Computed values

## hexagonal InGaO3 (P63/mmc), -4.5% biaxial strain in the (11-20) plane
LDA results
remark: doubtful
energy relative to the unstrained structure: 39.38 meV atom⁻¹